AuCu3-type LuGa3; r2SCAN + Boltzmann transport with electron-phonon scattering (remark: this method missed its lab check on Hall coefficients for a constant mean free path); ordinary low-field Hall coefficient RH at 295 K (negative for electrons): -2.38 ×10⁻¹⁰ m³/C; Hall mobility limited by electron-phonon scattering at T = 295 K: 19 cm2/V·s
gas-phase reaction ReCp(C2H4)(CO)2 → ReCp(CO)2 + C2H4; ωB97M(2)//PBE0-D3(BJ) (remark: not checked against measurements); DH_298 (bond dissociation enthalpy): 230.8 kJ/mol
amorphous In-Ga mixed oxide with a molar In-to-Ga ratio of 1:2, Ga atom (neighbours O at 1.81, 1.84, 1.86 and 1.91 Å; nearest metal Ga at 2.71 Å; 3.41 Å from the defect) at an O vacancy (charge +2; the missing O was bonded to 1 In and 2 Ga; nearest metals Ga at 2.1 Å, In at 2.1 Å, Ga at 2.2 Å, Ga at 2.6 Å and Ga at 3.4 Å); LAK on r2SCAN geometries (remark: such values missed their lab check; a learned potential made the glass; includes a lasting rearrangement of the glass); NQCC C_Q for Ga-71: 29.5 MHz; ηQ: 0.28
otherwise H-covered Si(001)-2×1, reaction SiH3Cl(g) → SiH3* + Cl* (dissociative adsorption; SiH3 goes to the Ge atom and Cl to the Si atom) at the two atoms of one dimer (bare Si and bare Ge), 2.36 nm² cell; r2SCAN+rVV10 (remark: this method missed its lab check on barriers); Ea from the adsorbed state: 0.19 eV; ΔETS with reactants at infinite separation as reference: -0.23 eV; barrier for the reverse reaction: 1.96 eV; overall reaction barrier, maximum energy rise from any state to a subsequent state: 0.19 eV
CH3* + O* → CH2* + OH* step on the (211) surface of Ir; rev-vdW-DF2 (remark: not checked against measurements); surface reaction energy ΔE, each adsorbate in its own cell: -0.15 eV
alpha-germanium telluride (No. 160), C replacing Ge (CGe); HSE06 (remark: this charge state isn't settled); d_min(C–Ge), q = 0: 2.00 Å; displacement of C from the lattice site in charge state 0: 2.76 Å; d_min(C–Ge), q = -2: 2.02 Å; displacement of C from the lattice site in charge state -2: 2.51 Å
amorphous Ga-Zn mixed oxide with a molar Ga-to-Zn ratio of 1:1, Ga atom (with a share of the trapped electrons; neighbours O at 1.94, 2.01 and 2.02 Å; nearest metal Zn at 2.72 Å; 1.62 Å from the defect) at an O vacancy (charge 0; the missing O was bonded to 1 Ga and 3 Zn; nearest metals Ga at 1.6 Å, Zn at 1.8 Å, Zn at 2.5 Å, Zn at 2.7 Å and Ga at 3.6 Å); LAK on r2SCAN geometries (remark: such values missed their lab check; a learned potential made the glass); NQCC C_Q for Ga-71: -22.9 MHz; ηQ: 0.34
alpha-Al2O3 (R-3c), Si on Al's site next to a vacancy of O, charge 0, spin 1/2, about C1 symmetry, nucleus: Al with 5 O at 1.85 to 2.00 Å, 3.48 Å from the atom with the most spin; PBEsol on HSE06 geometries (remark: this charge is never the stable one); ²⁷Al CQ: -2.74 MHz; spin density integrated over the atom's Voronoi cell: 0.147 electrons
trimethyl(pyrrolidino)silane adsorbed on Si(100)-(2×1), with one Cl on each dimer atom, molecularly adsorbed at 0.85 per nm²; r2SCAN+rVV10 (remark: not checked against measurements); electronic adsorption energy ΔE_ads, exothermic negative: -0.53 eV
noncentrosymmetric orthorhombic Pca2₁ polymorph of HfO2, (011)-oriented film, +1% biaxial strain; HSE06 on r2SCAN+rVV10 geometries (remark: not checked against measurements); calculated bandgap energy: 6.12 eV
the reaction SiBr3I* → SiBr2I* + Br* on Si-terminated tetragonal WSi2(112); RPBE//rev-vdW-DF2 (remark: the barrier may be far too high, as the path may not begin at the reactant's lowest pose; the saddle is mainly another motion than the bond's breaking); energy of the activated complex relative to the reactant in the gas phase: 0.58 eV
amorphous In-Zn mixed oxide with a molar In-to-Zn ratio of 1:5, H atom (neighbours Zn at 1.64 Å (which has 4 O), Zn at 1.66 Å (3 O); nearest O at 2.38 and 2.42 Å) at interstitial H (charge -1; as H on metal; nearest metals Zn at 1.6 Å, Zn at 1.7 Å, Zn at 2.7 Å, Zn at 2.7 Å and Zn at 2.8 Å); HSE06 on r2SCAN geometries (remark: such values missed their lab check, which had only other elements; a learned potential made the glass; usually not the lowest form at this charge; the sign means little, as η is near 1); NQCC C_Q for ²H: 0.048 MHz; ηQ: 0.98